DFT results

DFT (r2SCAN) predicts that CaCu2 [P6/mmm] has an average QTAIM atomic volume of Ca of 14.1 Å^3 and an average QTAIM atomic volume of Cu of 21.9 Å^3.

DFT (r2SCAN) gives ScIr4B4 [#137] an average QTAIM atomic volume of Sc of 10.4 Å^3, an average QTAIM atomic volume of Ir of 16.6 Å^3 and an average QTAIM atomic volume of B of 6.9 Å^3.

DFT (r2SCAN) predicts that Ca2Pt2Al [#15] has an average QTAIM atomic volume of Ca of 14.0 Å^3, an average QTAIM atomic volume of Pt of 32.6 Å^3 and an average QTAIM atomic volume of Al of 13.3 Å^3.

DFT (r2SCAN) gives PdSe2 [C2/m] an average QTAIM atomic volume of Pd of 16.9 Å^3 and an average QTAIM atomic volume of Se of 22.5 Å^3.